r2SCAN predicts that tetragonal PrMnCoSi$_{2}$ (praseodymium manganese cobalt silicide) in I-4m2 has a crystal density of 6.17 g/cm^3, a decomposition energy ΔE$_{d}$ (compound minus competing phases) of 23 meV/atom and an electronic DOS g(E$_{F}$) of 0.14 per eV per atom. r2SCAN gives tetragonal Ba$_{5}$B$_{4}$TeO$_{14}$ in P4/mnc a crystal density of 5.22 g/cm^3, a decomposition energy ΔE$_{d}$ (compound minus competing phases) of -12 meV/atom and a cohesive energy E$_{c}$ of 5.95 eV/atom.